First-principles data

Calculations on the In5NAs3Sb (11-20) surface (R3m) (6.3 Å film) with SG4 yield a computed Eg (direct) of 0.580 eV.
Calculations on the Au2CsP (010) surface (Cmcm) (14.4 Å film) with HSE06 yield a computed Eg (direct) of 1.687 eV.
Calculations on BiSrNa (P-62m) with GW (G0W0 from PBE) yield a computed Eg (direct) of 0.718 eV.
With HSE12s+SOC, we obtain for Sb2AsSe2 (C2/m) a computed Eg (direct) of 0.481 eV.